First-principles data

At the r2SCAN meta-GGA level, a neutral chlorine interstitial in potassium lithium palladium chloride (KLiPdCl6) (P312, No. 149) (27-atom cell) shows a maximum host-atom displacement Δr_max of 0.166 Å.
At the GGA-PBEsol level, the (110) surface plane of titanium tantalum germanide (Ti2TaGe) (P4/mmm, No. 123) (11.7 Å film) shows a density of states N(E) averaged over approximately E_F ± 0.2 eV of 0.960 states/eV per atom.